First-principles data

Ag2Pb2US6 (C2/m, no. 12) | r²SCAN+rVV10 | average Bader charge of Ag: 0.44 e | average Bader charge of Pb: 1.12 e | average Bader charge of U: 2.14 e | average Bader charge of S: -0.88 e
Ag2TcF6 (P42/mnm) | DFT (r2SCAN) | average Bader charge of Ag: 0.84 e | average Bader charge of Tc: 2.40 e | average Bader charge of F: -0.68 e
Sr2YPt4Ge3 (P-4m2, no. 115) | DFT (r2SCAN) | average Bader charge of Sr: 1.41 e | average Bader charge of Y: 1.65 e | average Bader charge of Pt: -1.17 e | average Bader charge of Ge: 0.07 e
Rb2TlPaTe4 (P2/m, no. 10) | r²SCAN+rVV10 | average Bader charge of Rb: 0.78 e | average Bader charge of Tl: 0.43 e | average Bader charge of Pa: 1.91 e | average Bader charge of Te: -0.98 e
V5Si4 (P41212) | DFT (r2SCAN) | average Bader charge of V: 0.88 e | average Bader charge of Si: -1.10 e
CsRbPdCl4 (Pmmm, no. 47) | r²SCAN+rVV10 | average Bader charge of Cs: 0.87 e | average Bader charge of Rb: 0.87 e | average Bader charge of Pd: 0.64 e | average Bader charge of Cl: -0.59 e
DyPdZn (P-62m) | DFT (r2SCAN) | average Bader charge of Dy: 1.56 e | average Bader charge of Pd: -1.37 e | average Bader charge of Zn: -0.19 e
BaIrIn5 (P4/mmm, no. 123) | DFT (r2SCAN) | average Bader charge of Ba: 1.02 e | average Bader charge of Ir: -1.34 e | average Bader charge of In: 0.06 e
Pu5Pt3 (P63/mcm, no. 193) | DFT (r2SCAN) | average Bader charge of Pu: 1.04 e | average Bader charge of Pt: -1.73 e
Zr2Mn2C3 (C2/m) | DFT (r2SCAN) | average Bader charge of Zr: 1.87 e | average Bader charge of Mn: 0.80 e | average Bader charge of C: -1.78 e
Cs2Ag2CdCl6 (R-3m, no. 166) | r²SCAN+rVV10 | average Bader charge of Cs: 0.89 e | average Bader charge of Ag: 0.52 e | average Bader charge of Cd: 1.22 e | average Bader charge of Cl: -0.67 e
C13H5F5O2 (P21, no. 4) | r²SCAN+rVV10 | average Bader charge of C: 0.39 e | average Bader charge of H: 0.11 e | average Bader charge of O: -1.16 e | average Bader charge of F: -0.67 e